CuTa2 (I4/mmm, tetragonal)
functional: PBEsol
remark: without LO-TO splitting
highest Γ-point phonon frequency: 207 cm^-1

RbLiZnF6 (P312)
functional: LDA+U
mean atomic volume: 13.6 Å3/atom

VW3 (P4/mmm, tetragonal)
functional: r2SCAN
mean atomic volume: 15.3 Å3/atom

Al8Mg (I4/mmm, tetragonal)
functional: PET-OMat-S (machine-learned potential)
C44: 21.99 GPa
νH: 0.360
polycrystalline P-wave velocity: 6.187 km s⁻¹
transverse sound velocity vt of the polycrystalline aggregate: 2.896 km s⁻¹
Debye characteristic temperature from elastic data: 377.1 K

NiFeCo2Zr2 (C2/m, monoclinic), cell parameters taken from Zr2Co2NiPd
functional: r2SCAN
DOS within ~0.2 eV of EF: 0.886 states/eV per atom
spin polarisation near the Fermi level: -20.47 %
highest spin magnetic moment among all atomic sites: 2.617 μ_B

Ta2BaAs2O11 (R-3m, rhombohedral)
functional: PBEsol
softest optical mode frequency at q = 0 (negative if unstable): -72.16 cm^-1
one-third of the trace of the high-frequency dielectric tensor: 3.953
static refractive index n(0) averaged over directions: 1.988
birefringence n∥ − n⊥ relative to the optic axis: -0.104

CoTiSi (P-62m, hexagonal), +2.4% strain applied along the [11-20] axis
functional: r2SCAN
mean atomic volume: 12.8 Å3/atom

Tl3Y2LaS3TeSe2 (Cm, monoclinic)
functional: HSE06
mean atomic volume: 29.9 Å3/atom

In5GaP2Bi4 (C2), on the lattice of In5GaAs2Bi4
functional: r2SCAN
remark: without LO-TO splitting
highest Γ-point phonon frequency: 284 cm^-1

Al5Sr (F-43m, cubic)
functional: PBEsol
mass density: 2.997 g cm⁻³
nearest-neighbor distance averaged over all atoms: 2.944 Å
lattice parameter a: 7.901 Å
mean distance between the Al site and its first-shell neighbors: 3.000 Å

RbScTe2 (R-3m)
functional: PBEsol
remark: doubtful
one-third of the trace of the high-frequency dielectric tensor: 8.458
static refractive index n(0) averaged over directions: 2.908

V2CN (P3m1, trigonal), cell parameters taken from Ta2CN
functional: TPSS
DOS within ~0.2 eV of EF: 0.898 states/eV per atom
mean Fermi speed: 1.500 10⁵ m/s
spin polarisation near the Fermi level: 73.38 %
highest spin magnetic moment among all atomic sites: 1.807 μ_B